DFT results

Within r²SCAN, a (010)-oriented MgMoO₄ surface (P1̄, no. 2) is found to have an ionization potential of 7.2 eV.
The (010) surface of Ga3SiCN3 (Pm) was studied in r²SCAN, where its ionization potential equals 4.8 eV.
Within r²SCAN+rVV10, a (101̄0)-oriented K₆CdO₄ surface (P6₃mc, no. 186) is found to have an ionization potential of 2.1 eV.
a (0001)-oriented TlInS₂-III surface was studied in r²SCAN, where its ionization potential equals 4.5 eV.
Within r²SCAN, a (111̄)-oriented baddeleyite-type TaON surface is found to have an ionization potential of 6.5 eV.
a (010)-oriented InGa₂N₃ surface (Cmc2₁, no. 36) was studied in r²SCAN+rVV10, where its ionization potential equals 5.6 eV.
a (100)-oriented HgAl₂O₄ surface (Fd3̄m, no. 227) was studied in r²SCAN, where its ionization potential equals 5.7 eV.
Within r²SCAN, a (011̄5)-oriented Ba₂MgB₆O₁₂ surface (R3̄, no. 148) is found to have an ionization potential of 5.9 eV.
The (001) surface of Ba4Hf3S10 (I4/mmm) was studied in r²SCAN+rVV10, where its ionization potential equals 4.5 eV.
a (0001)-oriented Ca₄N₂HBr surface (R3̄m, no. 166) was studied in r²SCAN, where its ionization potential equals 5.7 eV.
Within r²SCAN, a (001)-oriented LiYI₄ surface (P2/m, no. 10) is found to have an ionization potential of 6.7 eV.
The (100) surface of GeSiS4 (I-4) was studied in r²SCAN+rVV10, where its ionization potential equals 6.4 eV.
Within r²SCAN+U, a (22̄1)-oriented ZnNi₉O₁₀ surface (P1̄, no. 2) is found to have an ionization potential of 5.2 eV.
Within r²SCAN+rVV10, a (001)-oriented AgIn₂AsSe₂ surface (I4̄m2, no. 119) is found to have an ionization potential of 5.3 eV.
a (311̄)-oriented Sr₂InRuO₆ surface (C2/m, no. 12) was studied in r²SCAN, where its ionization potential equals 5.7 eV.
a (110)-oriented α-PbO2-type ZnF₂ surface was studied in r²SCAN+rVV10, where its ionization potential equals 8.5 eV.
a (111)-oriented Sr₂Fe₂O₅ surface (Fmmm, no. 69) was studied in r²SCAN, where its ionization potential equals 3.6 eV.
a (100)-oriented Hg₂Cd₂ZnTe₅ surface (C2, no. 5) was studied in r²SCAN, where its ionization potential equals 5.2 eV.
Within r²SCAN+rVV10, a (100)-oriented BaCuBr₃ surface (P2₁/c, no. 14) is found to have an ionization potential of 5.4 eV.
a (010)-oriented Hg₃TeSe₂ surface (Cc, no. 9) was studied in r²SCAN+rVV10, where its ionization potential equals 5.3 eV.
Within r²SCAN, a (110)-oriented chalcopyrite-type ZnSnSb₂ surface is found to have an ionization potential of 4.7 eV.
Within r²SCAN, a (100)-oriented ZnGeTeO₆ surface (P4₂nm, no. 102) is found to have an ionization potential of 8.3 eV.
Within r²SCAN, a (100)-oriented β-HgS surface is found to have an ionization potential of 5.8 eV. Experiment gives HgS (phase not stated) an ionisation energy of 5.9 eV (photoelectric threshold).
Within r²SCAN+rVV10, a (001)-oriented CuGa₅Se₈ surface (P4̄2m, no. 111) is found to have an ionization potential of 5.5 eV.